Q: What does PBEsol give for tetragonal BaAuZn2Si in I4mm, no. 107?
A: The volume is 20.7 Å3/atom.

Task: estimate the r2SCAN result for TaWRu in Amm2.
Answer: density of states within about 0.2 eV of the Fermi energy 0.770 states/eV per atom, direction-averaged ωp 4.218 eV and bulk resistivity × MFP, directional mean 10.66 10⁻¹⁶ Ω m²

Task: estimate the r²SCAN+D3(BJ)-ATM+SOC result for SbB3P2As2 in P3m1 (on the lattice of AlB3P2As2).
Answer: calculated E_gap 0.00 eV

Q: What does MACE-MPA-0 (machine-learned potential) give for cubic Ca2AlAsO6 in Fm-3m, no. 225?
A: The frequency of the lowest Γ-point optical mode (negative values denote imaginary frequencies) is -182.0 cm^-1.

Task: estimate the HSE06 result for RbKNaAs in P63mc (on the lattice of RbKNaSb).
Answer: calculated E_gap 0.39 eV

Q: What does LAK give for L12 TiCo3 (+1.2% isotropic strain within the (110) plane) (remark: doubtful)?
A: The calculated E_gap is 0.00 eV.

Task: estimate the PBEsol result for Lu2In in P63/mmc (remark: without LO-TO splitting).
Answer: highest optical phonon frequency at Γ 144 cm^-1

Q: What does evGW0@r²SCAN give for NaIrS2 in P3m1?
A: The calculated E_gap is 1.92 eV.